Task: estimate the DFT (r2SCAN) result for Ag2FeF5 (space group I41/amd).
Answer: maximum atom-resolved spin moment 4.130 Bohr magnetons

Q: What does DFT (PBE) give for PdCoO2 delafossite (+1.2% uniaxial strain along [11-20]) (remark: doubtful)?
A: The average DOS within approximately ±0.2 eV of the Fermi level is 0.207 states/eV per atom.